Simulation summary

Crystal  Case  Functional  Remark  Initial-state Ga 1s binding-energy shift (relative to its element's mean in the defect-free film) [eV]  Initial-state Ga 1s binding-energy shift (relative to the same atom without the defect) [eV]
amorphous InGaZnO4 (cooled at 3 K/ps)  Ga atom (bonded to 5 O; 3.24 Å from the defect) at interstitial H (charge -1; as a hydroxyl; nearest metals Ga at 2.4 Å, Ga at 2.4 Å, Zn at 2.5 Å, In at 3.1 Å and In at 3.2 Å)  r2SCAN  not checked against measurements; a learned potential made the glass; metals trap two of the electrons, and in HSE06 such forms are almost never as stable as charge +1; includes a lasting rearrangement of the glass; without the cell's charged background, about 0.2 eV higher per unit of positive charge; with the core hole its sign may differ  0.28  -0.12